{"formula": "MgGe4S2", "sg": "P2/m", "xc": "HSE06+D3", "calculated direct gap Eg^dir [eV]": 0.87, "ρ [g cm⁻³]": 4.03, "energy relative to the most stable decomposition products [meV per atom]": 124}
{"formula": "Ba3Ca2Ge2N6", "sg": "C2/m", "xc": "HSE", "calculated direct gap Eg^dir [eV]": 2.86}